First-principles data

Zn at the Σ5 (310)[001] symmetric tilt grain boundary in fcc Ir, substituting for Ir, 1.07 solute atoms per nm²
functional: r²SCAN
min. Zn-Ir interatomic distance, d_min: 2.73 angstrom
net Bader charge of the Zn solute atom: 0.69 e
expansion normal to the boundary relative to the clean boundary: 0.00 angstrom